DFT results

Within DFT (PBE), Ti2PbSnO6 in R-3 is found to have a density of 5.400 g/cm³, a ⟨dNN⟩ of 2.009 Å, a cell parameter a of 5.558 Å, a c-axis lattice parameter of 17.85 Å and a ⟨dNN⟩ (Ti site, 6-fold coordination) of 2.050 Å.

Within DFT (LDA), Pb2TiO4 in I4/mmm is found to have a density of 9.271 g/cm³, a ⟨dNN⟩ of 2.098 Å, a cell parameter a of 3.854 Å, a c-axis lattice parameter of 12.69 Å and a ⟨dNN⟩ (Pb site, 9-fold coordination) of 2.688 Å.

BaSrTiSnO6 in P42/mmc was studied in DFT (PBE) (remark: doubtful: the cells may differ in a second way, such as a distortion that only some of them made, so their differences needn't come from the stated change), where its density equals 6.011 g/cm³, its ⟨dNN⟩ equals 2.170 Å, its cell parameter a equals 5.756 Å and its c-axis lattice parameter equals 8.128 Å.

lead metastannate in R3m was studied in DFT (PBE), where its density equals 8.614 g/cm³, its ⟨dNN⟩ equals 2.137 Å, its cell parameter a equals 5.865 Å, its c-axis lattice parameter equals 7.258 Å and its ⟨dNN⟩ (Sn site, 3-fold coordination) equals 2.053 Å. As measured, PbSnO3 (phase not stated) has a density of 8.1 g/cm³.

Within DFT (LDA), scandium niobate in P-4m2 is found to have a density of 5.514 g/cm³, a cell parameter a of 3.458 Å and a c-axis lattice parameter of 5.085 Å.

CsCl-type ruthenium aluminide (ε_[001] = +0.8%, uniaxial) was studied in DFT (PBEsol), where its density equals 8.045 g/cm³, its ⟨dNN⟩ equals 2.580 Å, its minimum first-shell distance around Al equals 2.580 Å, its distance from aluminum to the furthest atom in its first coordination sphere equals 2.580 Å and its strain averaged over the two transverse directions equals -0.248 %. Measurements on unstrained RuAl (CsCl type (B2), Pm-3m) find a density of 7.87 g/cm³ (theoretical density).

Within DFT (PBEsol), BaSrBiCl in P4/mmm is found to have a density of 5.321 g/cm³, a ⟨dNN⟩ of 3.299 Å, a cell parameter a of 4.665 Å, a c-axis lattice parameter of 6.731 Å and a ⟨dNN⟩ (Bi site, 6-fold coordination) of 3.321 Å.

Na2TaNbO6 in Fm-3m (ε_[110] = +1%, uniaxial) was studied in DFT (r2SCAN), where its density equals 5.589 g/cm³, its ⟨dNN⟩ equals 2.135 Å, its minimum first-shell distance around Nb equals 1.971 Å, its distance from niobium to the furthest atom in its first coordination sphere equals 1.978 Å and its strain averaged over the two transverse directions equals -0.295 %.

Within DFT (PBE), Bi4As in I4/mmm is found to have a density of 10.23 g/cm³, a ⟨dNN⟩ of 3.221 Å, a cell parameter a of 3.835 Å, a c-axis lattice parameter of 20.10 Å and a ⟨dNN⟩ (As site, 8-fold coordination) of 3.169 Å.

LiAlPtSn in F-43m was studied in DFT (PBEsol), where its density equals 9.026 g/cm³, its ⟨dNN⟩ equals 2.749 Å, its cell parameter a equals 6.349 Å and its ⟨dNN⟩ (Al site, 8-fold coordination) equals 2.749 Å.

Within DFT (PBE), TiCoIrAl in P4mm is found to have a density of 9.993 g/cm³, a ⟨dNN⟩ of 2.573 Å, a cell parameter a of 2.999 Å, a c-axis lattice parameter of 6.021 Å and a ⟨dNN⟩ (Ir site, 14-fold coordination) of 2.802 Å.

Within DFT (PBEsol), HfSn3O8 in Cm is found to have a density of 6.453 g/cm³, a ⟨dNN⟩ of 1.991 Å, a cell parameter a of 13.13 Å, a b-axis lattice constant of 3.957 Å, a c-axis lattice parameter of 6.866 Å and an angle β between the conventional lattice vectors a and c of 107.0 degrees.